Computed values

At the r2SCAN+rVV10 level, the reaction Si-O + CH3OH → Si-OCH3 + H-O of one molecule with one Si-O bond in SiCO glass without hydrogen (carbon content 9 at.%, represented by Si42C10O64) (at one 1.66 Å bond picked as typical, with the attacked Si bonded to 3 O and 1 C, and the leaving O to 2 Si at an angle of 129° to the bond) (remark: this method missed its lab check on reaction energies; the glass is a bond-switching model) shows a reaction energy ΔE referenced to the isolated molecule and the bare glass, negative if favorable of 0.62 eV.

According to r2SCAN+rVV10//rev-vdW-DF2, the reaction Al(N(CH3)2)I* → AlI* + N(CH3)2* on Al/Cu-terminated η2-CuAl(001) (axes b < c < a) (remark: this method puts whole depositions too far uphill) has a reaction energy for separately adsorbed reactants and products of 0.75 eV.